At the r2SCAN+rVV10 level, the reaction Ge-H* + WF6 → Ge-F* + WHF5 (ligand's swap with surface hydrogen) on Ge(100)-(2×1), with one H on each dimer atom (1.28 nm² cell) shows a Ge-F distance at the transition state (a bond that the reaction forms) of 2.10 Å, a W-H distance at the transition state (a bond that the reaction forms) of 1.78 Å, a Ge-H distance at the transition state (a bond that the reaction breaks) of 1.81 Å, a W-F distance at the transition state (a bond that the reaction breaks) of 2.07 Å and a lower bound on the transition state's imaginary frequency of 85 cm-1.